Simulation summary

SrPt<sub>2</sub>As<sub>2</sub> in P2<sub>1</sub>/c (relaxed using the r2SCAN functional, b the shortest axis and a the longest) was studied in HSE06 + Boltzmann transport with a constant relaxation time (remark: the same calculation in r2SCAN missed its lab check on Hall coefficients for a constant mean free path; a component's sign depends on the scattering that is assumed; so anisotropic that a polycrystal's value can lie far from the mean), where its ordinary Hall coefficient R<sub>0</sub> in the weak-field limit at 295 K, averaged over directions (negative for electron-like carriers) equals 5.74 ×10⁻¹⁰ m³/C.
Within r2SCAN+SOC + Boltzmann transport with a constant relaxation time, HfPtSi in Pnma (r2SCAN structure, axes b < a < c) (remark: the same calculation in r2SCAN missed its lab check on Hall coefficients for a constant mean free path; its Fermi surface is small, so slight doping could change this greatly; the mean Hall coefficient's sign depends on the scattering that is assumed) is found to have an ordinary R<sub>H</sub> at 295 K (H ∥ a, low-field limit, negative if electron-like) of -188 ×10⁻¹⁰ m³/C, an ordinary R<sub>H</sub> (B ∥ b, B → 0, 295 K) of 79.7 ×10⁻¹⁰ m³/C, an ordinary weak-field Hall coefficient at 295 K with the field along the c axis (negative for electron-like carriers) of 37.7 ×10⁻¹⁰ m³/C and an ordinary Hall coefficient R<sub>0</sub> in the weak-field limit at 295 K, averaged over directions (negative for electron-like carriers) of -23.6 ×10⁻¹⁰ m³/C.
Within PBEsol + Boltzmann transport with a constant relaxation time, CaNiIn<sub>4</sub> in Cmcm (at the r2SCAN equilibrium geometry, lattice constants ordered a < c < b) (remark: the same calculation in r2SCAN missed its lab check on Hall coefficients for a constant mean free path) is found to have an ordinary R<sub>H</sub> at 295 K (H ∥ a, low-field limit, negative if electron-like) of 0.593 ×10⁻¹⁰ m³/C, an ordinary R<sub>H</sub> (B ∥ b, B → 0, 295 K) of 0.527 ×10⁻¹⁰ m³/C, an ordinary weak-field Hall coefficient at 295 K with the field along the c axis (negative for electron-like carriers) of 2.86 ×10⁻¹⁰ m³/C and an ordinary Hall coefficient R<sub>0</sub> in the weak-field limit at 295 K, averaged over directions (negative for electron-like carriers) of 1.33 ×10⁻¹⁰ m³/C.
LuAg<sub>2</sub> in I4/mmm (structure optimized with r2SCAN) was studied in r2SCAN+SOC + Boltzmann transport with a constant relaxation time (remark: the same calculation in r2SCAN missed its lab check on Hall coefficients for a constant mean free path), where its ordinary R<sub>H</sub> at 295 K (H ∥ a, low-field limit, negative if electron-like) equals -3.49 ×10⁻¹⁰ m³/C, its ordinary weak-field Hall coefficient at 295 K with the field along the c axis (negative for electron-like carriers) equals 0.704 ×10⁻¹⁰ m³/C and its ordinary Hall coefficient R<sub>0</sub> in the weak-field limit at 295 K, averaged over directions (negative for electron-like carriers) equals -2.09 ×10⁻¹⁰ m³/C.
BaAg in Pnma (r2SCAN structure, axes b < c < a) was studied in PBEsol + Boltzmann transport with a constant mean free path (remark: the same calculation in r2SCAN missed its lab check; the mean Hall coefficient's sign depends on the scattering that is assumed), where its ordinary R<sub>H</sub> at 295 K (H ∥ a, low-field limit, negative if electron-like) equals 0.686 ×10⁻¹⁰ m³/C, its ordinary R<sub>H</sub> (B ∥ b, B → 0, 295 K) equals -6.08 ×10⁻¹⁰ m³/C, its ordinary weak-field Hall coefficient at 295 K with the field along the c axis (negative for electron-like carriers) equals 1.17 ×10⁻¹⁰ m³/C and its ordinary Hall coefficient R<sub>0</sub> in the weak-field limit at 295 K, averaged over directions (negative for electron-like carriers) equals -1.41 ×10⁻¹⁰ m³/C.
Within r2SCAN + Boltzmann transport with a constant relaxation time, BaOs<sub>4</sub>Sb<sub>12</sub> skutterudite (structure optimized with r2SCAN) (remark: this method missed its lab check on Hall coefficients for a constant mean free path) is found to have a 295 K ordinary Hall coeff. (low field, − for electrons, + for holes) of 5.34 ×10⁻¹⁰ m³/C.
HfRhSi in Pnma (r2SCAN cell and atomic positions, with c > a > b) was studied in LAK + Boltzmann transport with a constant relaxation time (remark: the same calculation in r2SCAN missed its lab check on Hall coefficients for a constant mean free path; a component's sign depends on the scattering that is assumed), where its ordinary R<sub>H</sub> at 295 K (H ∥ a, low-field limit, negative if electron-like) equals -0.046 ×10⁻¹⁰ m³/C, its ordinary R<sub>H</sub> (B ∥ b, B → 0, 295 K) equals 2.55 ×10⁻¹⁰ m³/C, its ordinary weak-field Hall coefficient at 295 K with the field along the c axis (negative for electron-like carriers) equals 1.28 ×10⁻¹⁰ m³/C and its ordinary Hall coefficient R<sub>0</sub> in the weak-field limit at 295 K, averaged over directions (negative for electron-like carriers) equals 1.26 ×10⁻¹⁰ m³/C.
SrSnP in P4/nmm (r2SCAN structure) was studied in r2SCAN + Boltzmann transport with a constant relaxation time (remark: this method missed its lab check on Hall coefficients for a constant mean free path; without dispersion, so weakly bound layers or chains may lie too far apart; so anisotropic that a polycrystal's value can lie far from the mean), where its ordinary R<sub>H</sub> at 295 K (H ∥ a, low-field limit, negative if electron-like) equals -6.04 ×10⁻¹⁰ m³/C, its ordinary weak-field Hall coefficient at 295 K with the field along the c axis (negative for electron-like carriers) equals -2.80 ×10⁻¹⁰ m³/C and its ordinary Hall coefficient R<sub>0</sub> in the weak-field limit at 295 K, averaged over directions (negative for electron-like carriers) equals -4.96 ×10⁻¹⁰ m³/C.
Within LAK + Boltzmann transport with a constant relaxation time, CsAgCl<sub>3</sub> in I4/mmm (structure optimized with r2SCAN) (remark: the same calculation in r2SCAN missed its lab check on Hall coefficients for a constant mean free path; without dispersion, so weakly bound layers or chains may lie too far apart; the mean Hall coefficient's sign depends on the scattering that is assumed; so anisotropic that a polycrystal's value can lie far from the mean) is found to have an ordinary R<sub>H</sub> at 295 K (H ∥ a, low-field limit, negative if electron-like) of 27.1 ×10⁻¹⁰ m³/C, an ordinary weak-field Hall coefficient at 295 K with the field along the c axis (negative for electron-like carriers) of -31.6 ×10⁻¹⁰ m³/C and an ordinary Hall coefficient R<sub>0</sub> in the weak-field limit at 295 K, averaged over directions (negative for electron-like carriers) of 7.52 ×10⁻¹⁰ m³/C.
Within LAK + Boltzmann transport with a constant mean free path, BaZnPb in P6<sub>3</sub>/mmc (structure optimized with r2SCAN) (remark: the same calculation in r2SCAN missed its lab check; a component's sign depends on the scattering that is assumed; so anisotropic that a polycrystal's value can lie far from the mean) is found to have an ordinary R<sub>H</sub> at 295 K (H ∥ a, low-field limit, negative if electron-like) of -57.1 ×10⁻¹⁰ m³/C, an ordinary weak-field Hall coefficient at 295 K with the field along the c axis (negative for electron-like carriers) of -38.3 ×10⁻¹⁰ m³/C and an ordinary Hall coefficient R<sub>0</sub> in the weak-field limit at 295 K, averaged over directions (negative for electron-like carriers) of -50.9 ×10⁻¹⁰ m³/C.
Within r2SCAN + Boltzmann transport with a constant relaxation time, Y<sub>3</sub>Pt<sub>2</sub>Ga<sub>9</sub> in Immm (r2SCAN-optimized geometry with lattice parameters a < b < c) (remark: this method missed its lab check on Hall coefficients for a constant mean free path; a component's sign depends on the scattering that is assumed; so anisotropic that a polycrystal's value can lie far from the mean) is found to have an ordinary R<sub>H</sub> at 295 K (H ∥ a, low-field limit, negative if electron-like) of 1.01 ×10⁻¹⁰ m³/C, an ordinary R<sub>H</sub> (B ∥ b, B → 0, 295 K) of 1.80 ×10⁻¹⁰ m³/C, an ordinary weak-field Hall coefficient at 295 K with the field along the c axis (negative for electron-like carriers) of 0.481 ×10⁻¹⁰ m³/C and an ordinary Hall coefficient R<sub>0</sub> in the weak-field limit at 295 K, averaged over directions (negative for electron-like carriers) of 1.10 ×10⁻¹⁰ m³/C.
ZrTi<sub>2</sub>H<sub>4</sub> in Fd-3m (structure optimized with r2SCAN) was studied in r2SCAN+SOC + Boltzmann transport with a constant relaxation time (remark: the same calculation in r2SCAN missed its lab check on Hall coefficients for a constant mean free path; its Fermi surface is small, so slight doping could change this greatly), where its 295 K ordinary Hall coeff. (low field, − for electrons, + for holes) equals 47.3 ×10⁻¹⁰ m³/C.
Within PBEsol + Boltzmann transport with a constant relaxation time, CrB-type NbB in Cmcm (r2SCAN structure, axes c < a < b) (remark: the same calculation in r2SCAN missed its lab check on Hall coefficients for a constant mean free path) is found to have an ordinary R<sub>H</sub> at 295 K (H ∥ a, low-field limit, negative if electron-like) of -4.56 ×10⁻¹⁰ m³/C, an ordinary R<sub>H</sub> (B ∥ b, B → 0, 295 K) of -4.07 ×10⁻¹⁰ m³/C, an ordinary weak-field Hall coefficient at 295 K with the field along the c axis (negative for electron-like carriers) of -8.43 ×10⁻¹⁰ m³/C and an ordinary Hall coefficient R<sub>0</sub> in the weak-field limit at 295 K, averaged over directions (negative for electron-like carriers) of -5.68 ×10⁻¹⁰ m³/C.
Lu<sub>3</sub>Ni<sub>6</sub>Si<sub>2</sub> in Im-3m (structure optimized with r2SCAN) was studied in LAK + Boltzmann transport with a constant mean free path (remark: the same calculation in r2SCAN missed its lab check), where its 295 K ordinary Hall coeff. (low field, − for electrons, + for holes) equals -19.6 ×10⁻¹⁰ m³/C.
Within r2SCAN + Boltzmann transport with a constant relaxation time, B2 LaMg in Pm-3m (structure optimized with r2SCAN) (remark: this method missed its lab check on Hall coefficients for a constant mean free path) is found to have a 295 K ordinary Hall coeff. (low field, − for electrons, + for holes) of -1.38 ×10⁻¹⁰ m³/C.
ScPt2Si in Cmcm (r2SCAN structure, axes a < c < b) was studied in HSE06 + Boltzmann transport with a constant relaxation time (remark: the same calculation in r2SCAN missed its lab check on Hall coefficients for a constant mean free path; a component's sign depends on the scattering that is assumed; so anisotropic that a polycrystal's value can lie far from the mean), where its ordinary R<sub>H</sub> at 295 K (H ∥ a, low-field limit, negative if electron-like) equals -1.96 ×10⁻¹⁰ m³/C, its ordinary R<sub>H</sub> (B ∥ b, B → 0, 295 K) equals 2.17 ×10⁻¹⁰ m³/C, its ordinary weak-field Hall coefficient at 295 K with the field along the c axis (negative for electron-like carriers) equals 1.65 ×10⁻¹⁰ m³/C and its ordinary Hall coefficient R<sub>0</sub> in the weak-field limit at 295 K, averaged over directions (negative for electron-like carriers) equals 0.622 ×10⁻¹⁰ m³/C.
Within r2SCAN + Boltzmann transport with a constant mean free path, YRuSi in Pnma (r2SCAN cell and atomic positions, with c > a > b) (remark: this method missed its lab check; so anisotropic that a polycrystal's value can lie far from the mean) is found to have an ordinary R<sub>H</sub> at 295 K (H ∥ a, low-field limit, negative if electron-like) of 4.01 ×10⁻¹⁰ m³/C, an ordinary R<sub>H</sub> (B ∥ b, B → 0, 295 K) of 9.26 ×10⁻¹⁰ m³/C, an ordinary weak-field Hall coefficient at 295 K with the field along the c axis (negative for electron-like carriers) of 5.89 ×10⁻¹⁰ m³/C and an ordinary Hall coefficient R<sub>0</sub> in the weak-field limit at 295 K, averaged over directions (negative for electron-like carriers) of 6.39 ×10⁻¹⁰ m³/C.
Ag3O in P-31m (r2SCAN structure) was studied in r2SCAN + Boltzmann transport with a constant mean free path (remark: this method missed its lab check; it has a gap, or nearly one, in some functional, so may be no metal; a component's sign depends on the scattering that is assumed; the bands' parts of the mean Hall coefficient nearly cancel, so unequal scattering could change even its sign), where its ordinary R<sub>H</sub> at 295 K (H ∥ a, low-field limit, negative if electron-like) equals -17.2 ×10⁻¹⁰ m³/C, its ordinary weak-field Hall coefficient at 295 K with the field along the c axis (negative for electron-like carriers) equals 29.8 ×10⁻¹⁰ m³/C and its ordinary Hall coefficient R<sub>0</sub> in the weak-field limit at 295 K, averaged over directions (negative for electron-like carriers) equals -1.52 ×10⁻¹⁰ m³/C.
Within HSE06 + Boltzmann transport with a constant mean free path, β-molybdenum digermanide (structure optimized with r2SCAN) (remark: the same calculation in r2SCAN missed its lab check; the mean Hall coefficient's sign depends on the scattering that is assumed) is found to have an ordinary R<sub>H</sub> at 295 K (H ∥ a, low-field limit, negative if electron-like) of -26.3 ×10⁻¹⁰ m³/C, an ordinary weak-field Hall coefficient at 295 K with the field along the c axis (negative for electron-like carriers) of 77.1 ×10⁻¹⁰ m³/C and an ordinary Hall coefficient R<sub>0</sub> in the weak-field limit at 295 K, averaged over directions (negative for electron-like carriers) of 8.20 ×10⁻¹⁰ m³/C.
Within PBEsol + Boltzmann transport with a constant relaxation time, La<sub>3</sub>Ni<sub>4</sub>Ga<sub>2</sub> in C2/m (relaxed using the r2SCAN functional, b the shortest axis and a the longest) (remark: the same calculation in r2SCAN missed its lab check on Hall coefficients for a constant mean free path) is found to have an ordinary Hall coefficient R<sub>0</sub> in the weak-field limit at 295 K, averaged over directions (negative for electron-like carriers) of 1.17 ×10⁻¹⁰ m³/C.
Within HSE06 + Boltzmann transport with a constant mean free path, YAgPb in P-62m (structure optimized with r2SCAN) (remark: the same calculation in r2SCAN missed its lab check; so anisotropic that a polycrystal's value can lie far from the mean) is found to have an ordinary R<sub>H</sub> at 295 K (H ∥ a, low-field limit, negative if electron-like) of -66.0 ×10⁻¹⁰ m³/C, an ordinary weak-field Hall coefficient at 295 K with the field along the c axis (negative for electron-like carriers) of 136 ×10⁻¹⁰ m³/C and an ordinary Hall coefficient R<sub>0</sub> in the weak-field limit at 295 K, averaged over directions (negative for electron-like carriers) of 1.26 ×10⁻¹⁰ m³/C.
Within LAK + Boltzmann transport with a constant relaxation time, Zr2Au in I4/mmm (r2SCAN structure) (remark: the same calculation in r2SCAN missed its lab check on Hall coefficients for a constant mean free path; the lattice has imaginary phonons at 295 K in one or more functionals) is found to have an ordinary R<sub>H</sub> at 295 K (H ∥ a, low-field limit, negative if electron-like) of 7.71 ×10⁻¹⁰ m³/C, an ordinary weak-field Hall coefficient at 295 K with the field along the c axis (negative for electron-like carriers) of 1.31 ×10⁻¹⁰ m³/C and an ordinary Hall coefficient R<sub>0</sub> in the weak-field limit at 295 K, averaged over directions (negative for electron-like carriers) of 5.58 ×10⁻¹⁰ m³/C.
Zr<sub>5</sub>AlSb<sub>3</sub> in P6<sub>3</sub>/mcm (structure optimized with r2SCAN) was studied in r2SCAN+SOC + Boltzmann transport with a constant mean free path (remark: the same calculation in r2SCAN missed its lab check), where its ordinary R<sub>H</sub> at 295 K (H ∥ a, low-field limit, negative if electron-like) equals 4.42 ×10⁻¹⁰ m³/C, its ordinary weak-field Hall coefficient at 295 K with the field along the c axis (negative for electron-like carriers) equals -13.0 ×10⁻¹⁰ m³/C and its ordinary Hall coefficient R<sub>0</sub> in the weak-field limit at 295 K, averaged over directions (negative for electron-like carriers) equals -1.37 ×10⁻¹⁰ m³/C.
Within r2SCAN + Boltzmann transport with a constant mean free path, Hf3Au2Al in Fd-3m (r2SCAN structure) (remark: this method missed its lab check; the bands' parts of the mean Hall coefficient nearly cancel, so unequal scattering could change even its sign) is found to have a 295 K ordinary Hall coeff. (low field, − for electrons, + for holes) of 2.79 ×10⁻¹⁰ m³/C.